First-principles data

Task: estimate the GGA-PBE result for a neutral Te-on-Pb antisite defect (next to 2 Se and 4 Te) in Sn2Pb3Se4Te (I4mm) (30-atom simulation cell, with respect to the elemental phases) (remark: doubtful: it includes the strain energy of another functional's geometry).
Answer: formation energy 1.55 eV

Q: What does MACE-MPA-0 (machine-learned potential) give for a neutral Sb vacancy in CuAu-ordered Ga2AsSb (P-4m2) (32-atom cell, from the pure elements)?
A: The formation energy is 1.91 eV.

Q: What does GGA-PBE give for a neutral Te vacancy (next to 3 Sb) in ScGe2SbTe5 (P3m1) (36-atom simulation cell, with respect to the elemental phases) (remark: doubtful: it includes the strain energy of another functional's geometry)?
A: The formation energy is 1.68 eV.

Q: What does GGA-PBE give for a neutral Ge vacancy in TiNbSiGe (Cm) (32-atom simulation cell, with respect to the elemental phases)?
A: The formation energy is 2.07 eV.

Task: estimate the GGA-PBEsol result for the neutral O interstitial in molybdenum mononitride (MoN) (P63/mmc) (-0.8% biaxial (0001) strain, 32-atom supercell, Mo-rich conditions).
Answer: formation energy 3.08 eV

Task: estimate the SevenNet-0 (machine-learned potential) result for a neutral O vacancy (site 6 of 6) in Mg3CdZn2O6 (P3m1) (36-atom simulation cell, with respect to the elemental phases).
Answer: formation energy 4.98 eV

Task: estimate the GGA-PBEsol result for a neutral Si-on-Ge antisite defect in ordered Ge0.5Si0.5O2 (C2221) (24-atom simulation cell, with respect to the elemental phases) (remark: doubtful).
Answer: formation energy -3.65 eV

Task: estimate the MACE-MPA-0 (machine-learned potential) result for a neutral I-on-Hg antisite defect in CdHgAsI (R3m) (28-atom simulation cell, with respect to the elemental phases).
Answer: formation energy -0.37 eV

Task: estimate the WC result for a neutral Se vacancy in NaCuSe (P4/nmm) (24-atom cell, from the pure elements) (remark: doubtful: it includes the strain energy of another functional's geometry).
Answer: formation energy 2.62 eV

Task: estimate the rev-vdW-DF2 result for a neutral Si vacancy (next to 5 Si and 5 W) in TaW2Si6 (C2/m) (27-atom simulation cell, with respect to the elemental phases) (remark: doubtful: it includes the strain energy of another functional's geometry).
Answer: formation energy 2.55 eV

Task: estimate the PET-MAD-S 1.6 (machine-learned potential) result for a neutral Ti interstitial in ZrTiInC (P-6m2) (32-atom simulation cell, with respect to the elemental phases).
Answer: formation energy 3.76 eV

Q: What does SevenNet-0 (machine-learned potential) give for a neutral B interstitial in AlB2-type TaB2 (P6/mmm) (24-atom cell, B-rich)?
A: The formation energy is 3.31 eV.

Task: estimate the r²SCAN result for a neutral Ag vacancy in silver monoxide (AgO) (P42/mmc) (oxygen-rich, 32 atoms/cell) (remark: doubtful: it includes the strain energy of another functional's geometry).
Answer: formation energy 1.12 eV

Q: What does GGA-PBE give for a neutral Si-on-Ge antisite (site 4 of 4) in SnSiGe2 (P1) (32-atom cell, from the pure elements)?
A: The formation energy is 0.09 eV.

Task: estimate the SevenNet-0 (machine-learned potential) result for a neutral Cu-on-Ga antisite defect in CuGaSTe (R3m) (28-atom simulation cell, with respect to the elemental phases).
Answer: formation energy 0.58 eV

Task: estimate the GGA-PBEsol result for a neutral Ge-on-Pd antisite defect in Pt3PdGe2Si2 (Pm) (32-atom simulation cell, with respect to the elemental phases).
Answer: formation energy 2.77 eV

Q: What does GGA-PBEsol give for a neutral Be-on-Ir antisite defect in LiBeIrCu (F-43m) (32-atom simulation cell, with respect to the elemental phases)?
A: The formation energy is 1.04 eV.

Task: estimate the PW91 result for the neutral N interstitial in fluorite-type nickel disilicide (silicon-rich, 24 atoms/cell) (remark: doubtful: it includes the strain energy of another functional's geometry).
Answer: formation energy 2.01 eV

Task: estimate the SevenNet-l3i5 (machine-learned potential) result for the neutral Li interstitial in Rh2O3(II)-type indium sesquioxide (oxygen-rich, 40 atoms/cell).
Answer: formation energy 0.14 eV

Task: estimate the PET-MAD-S 1.6 (machine-learned potential) result for a neutral Ag vacancy (site 4 of 4) in Ag6SnSb (Pmm2) (32-atom simulation cell, with respect to the elemental phases).
Answer: formation energy 0.39 eV

Task: estimate the GGA-PBEsol result for a neutral C interstitial in TaCuAl10 (P-1) (36-atom cell, from the pure elements).
Answer: formation energy 0.94 eV

Task: estimate the LDA result for a neutral As-on-Sb antisite defect in Al4PAs2Sb (P-42m) (64-atom simulation cell, with respect to the elemental phases).
Answer: formation energy -0.86 eV

Task: estimate the PET-MAD-S 1.6 (machine-learned potential) result for a neutral Cu-on-Sb antisite (5-fold site) in SrCu2Sb2 (P4/nmm) (30-atom cell, from the pure elements).
Answer: formation energy 2.02 eV

Q: What does r²SCAN give for a neutral Te vacancy (next to 1 Cd and 3 Zn) in ordered Cd0.5Zn0.5Te (P3m1) (36-atom simulation cell, with respect to the elemental phases)?
A: The formation energy is 3.21 eV.

Task: estimate the PBE+D3(BJ) result for a neutral O vacancy (next to 3 Sn and 1 Zn) in MgSn3Zn2O6 (Pm) (24-atom simulation cell, with respect to the elemental phases).
Answer: formation energy 3.24 eV

Q: What does r²SCAN give for a neutral Ti vacancy in TiMoS3Se (P3m1) (24-atom simulation cell, with respect to the elemental phases) (remark: doubtful: it includes the strain energy of another functional's geometry)?
A: The formation energy is 5.49 eV.

Task: estimate the WC result for a neutral O vacancy (4-fold site) in monoclinic hafnium dioxide (hafnium-rich, 24 atoms/cell) (remark: doubtful: it includes the strain energy of another functional's geometry).
Answer: formation energy 1.03 eV

Q: What does PW91 give for a neutral S vacancy in Cu3NbSe3S (R3m) (32-atom simulation cell, with respect to the elemental phases) (remark: doubtful: it includes the strain energy of another functional's geometry)?
A: The formation energy is 3.74 eV.

Task: estimate the AM05 result for a neutral P vacancy (next to 4 In) in ordered In0.5Ga0.5P (P3m1) (32-atom simulation cell, with respect to the elemental phases) (remark: doubtful: it includes the strain energy of another functional's geometry).
Answer: formation energy 1.70 eV

Q: What does TPSS give for a neutral Si-on-Ge antisite defect in ordered Ge0.25Si0.75O2 (P2/m) (48-atom simulation cell, with respect to the elemental phases) (remark: doubtful: it includes the strain energy of another functional's geometry)?
A: The formation energy is -3.30 eV.

Task: estimate the r²SCAN result for a neutral H interstitial in Na2H (P-3m1) (hydrogen-rich, 27 atoms/cell).
Answer: formation energy -0.13 eV

Task: estimate the MACE-MPA-0 (machine-learned potential) result for a neutral Cd vacancy in PbCdTe2 (R-3m) (28-atom simulation cell, with respect to the elemental phases).
Answer: formation energy 1.30 eV